Calculated properties

crystal & symmetry & method & density of states within about 0.4 eV of the Fermi level [states/eV per atom] \\
\hline
W$_2$RuN$_3$ & R32 & SCAN & 0.490 \\